DFT results

Q: What does HSE06 hybrid DFT give for the Ti_Si defect in Si (elemental silicon) (charge -1, spin 1/2, about D2d symmetry, nucleus: Ti with 4 Si at 2.50 Å, part of the defect and with the most spin) (remark: sensitive to the k-mesh)?
A: The spin-up minus spin-down electron count in the atom's Voronoi cell is 0.903 electrons, the integrated s spin density inside the atomic PAW sphere is 0.010 electrons, the N_p↑ − N_p↓ in the atom's PAW sphere is 0.003 electrons and the integrated d spin density inside the atomic PAW sphere is 0.754 electrons.